compound & symmetry & system & theory & electronic DOS in a window of about ±0.4 eV centered on the Fermi energy [states/eV per atom] \\
\hline
orthorhombic Y4Au3Al & Pmm2, No. 25 & Cd replacing Au (site 1 of 3), sublattice concentration 1/12 & vdW-DF-C09 & 0.880 \\
hexagonal Zr3Au3Cu2 & P-62m, No. 189 & Sc replacing Zr, sublattice concentration 1/9 & r²SCAN+SOC & 0.787 \\
hexagonal Ag5Cu2Al7 & P-6m2, No. 187 & Hg replacing Al (site 4 of 4), 3.57% Hg-doped & PBEsol & 0.246 \\
Y2Sc2BiTe3 & Cmmm & - & LAK & 0.634 \\